Simulation summary

Ta5GaSn2 in No. 140, (110) surface plane | r2SCAN | r²SCAN adsorption energy of H: -1.211 eV
CuAsTe in Pnma, (100) surface | r2SCAN | r²SCAN adsorption energy of H: 0.77 eV | r²SCAN adsorption energy of S: 0.32 eV | r2SCAN adsorption energy of H relative to that of S: 0.45 eV